* clean TiSi2(001) with the C54 structure, reaction C4H10O3P* + H2O → BuPO3H2 + OH* at a full inhibitor layer of butylphosphonic acid (bound by BuPO3H2 → PC4H10O3* + H*; 3.8 per nm²), 1.57 nm² cell: optB88-vdW//r2SCAN+rVV10 (remark: r2SCAN+rVV10 missed its lab check on layers' densities and losses; the slab has a lower form) reaction energy (from the separated reactants to the adsorbed products) -0.06 eV, reaction energy (from the separated reactants to the separated products) 2.93 eV, desorption energy of the gaseous product 2.99 eV
* bare (110) face of molybdenum, triisobutylaluminium adsorbed on a full inhibitor layer of butanethiol (bound by BuSH → C4H9S* + ½ H2; 5.9 per nm²), less one molecule per cell,, 1.54 nm² cell: r2SCAN+rVV10 shortest distance from the molecule's Al to an inhibitor's H 2.36 Å, height of the precursor's Al above the undisturbed layer's top heavy atom 2.8 Å, net Bader charge of the adsorbed molecule 0.01 e
* bare (110) face of tungsten, reaction Hf(NMe2)4 → C8H23HfN4* + H* (by C-H scission; Hf(NMe2)4 = tetrakis(dimethylamido)hafnium) at a full inhibitor layer of (dimethylamino)dimethyl(3,3,3-trifluoropropyl)silane (bound by SiMe2(C2H4CF3)(NMe2) → SiC6H13NF3* + CH3*; 1.3 per nm²), 1.48 nm² cell, gas at 10 Pa: transition-state theory on optB88-vdW//r2SCAN+rVV10 (remark: not checked against measurements; an unconfirmed saddle; the inhibitors move aside, over an unknown barrier; with estimated vibrations) Arrhenius activation energy of the reaction from the adsorbed state (250 °C) 0.49 eV, log10 of the rate constant of the reaction from the adsorbed state in s⁻¹ (250 °C) 3.8, log10 of the reverse rate constant in s⁻¹ (250 °C) 10.2, log10 of the reaction probability per collision (250 °C) -3.0
* bare (0001) face of ruthenium, reaction RuO4 → RuO3* + O* at a full inhibitor layer of 1-hexyne (bound by BuCCH → C6H9* + ½ H2; 6.3 per nm²), less one molecule per cell,, 1.57 nm² cell: rev-vdW-DF2//r2SCAN+rVV10 (remark: not checked against measurements; a structure isn't fully relaxed; from a constrained structure, not a true saddle; the inhibitors move aside, over an unknown barrier; the top may be a constrained point on the way into the layer) transition-state energy (relative to the separated reactants) -0.26 eV, shift of the transition-state energy by the inhibitor (inhibited less uninhibited surface, each at its best site) 4.27 eV
* amorphous SiO2 with 4.1 OH per nm², reaction [C6H5O]* + Ru(tmm)(CO)3 → [C6H5O]Ru(tmm)(CO)2* + CO (Ru(tmm)(CO)3 = tricarbonyl(trimethylenemethane)ruthenium) at a full inhibitor layer of phenol (bound by phenol + OH* → C6H5O* + H2O; 4.1 per nm²), less one molecule per cell,, 1.45 nm² cell: HSE06-D3(BJ)//r2SCAN+rVV10 (remark: not checked against measurements; from a constrained structure, not a true saddle; one patch of a glass that a learned potential made; the slab has a lower form) transition-state energy (relative to the separated reactants) 1.95 eV, activation barrier (from the adsorbed state) 2.62 eV
* Si(100)-(2×1), with one H on each dimer atom, carrying the product of Mo(cht)(CO)3 → Mo(cht)(CO)2* + CO, reaction Mo(cht)(CO)2* + H2 → Mo(cht)(CO)(H2)* + CO, 1.18 nm² cell, gas at 10 Pa: transition-state theory on optB88-vdW//r2SCAN+rVV10 (remark: not checked against measurements; the saddle may be that of another motion; with estimated vibrations) log10 of the rate constant of the reaction from the adsorbed state in s⁻¹ (250 °C) -4.8
* hydroxylated monoclinic HfO2(-111), with 2.3 terminal OH and 2.3 bridging OH per nm², reaction [C6H5N]H* + Hf(NMe2)4 → [C6H5N]Hf(NMe2)3* + HNMe2 (Hf(NMe2)4 = tetrakis(dimethylamido)hafnium) at a full inhibitor layer of aniline (bound by aniline + OH* → C6H6N* + H2O; 4.6 per nm²), less one molecule per cell,, 1.31 nm² cell, gas at 10 Pa: transition-state theory on HSE06-D3(BJ)//r2SCAN+rVV10 (remark: not checked against measurements; from a constrained structure, not a true saddle; with estimated vibrations) log10 of the rate constant of the reaction from the adsorbed state in s⁻¹ (250 °C) -32.4
* amorphous Si3N4 with surface densities of 4.3 NH2 and 4.3 NH per nm², reaction N-H* + Ru(tmm)(CO)3 → N-Ru(CO)3(tmm·H)* (Ru(tmm)(CO)3 = tricarbonyl(trimethylenemethane)ruthenium) at a full inhibitor layer of 1,2-ethanedithiol (bound by ethanedithiol + NH2* → C2H5S2* + NH3; 3.4 per nm²), 1.16 nm² cell: r2SCAN+rVV10 (remark: not checked against measurements; from a constrained structure, not a true saddle; its edge-sharing tetrahedra may be unusually reactive; one patch of a glass that a learned potential made; the reference layer relaxed to a lower form; the slab has a lower form; the true top may be higher) transition-state energy (relative to the separated reactants) 1.84 eV, shift of the transition-state energy by the inhibitor (inhibited less uninhibited surface, each at its best site) 1.46 eV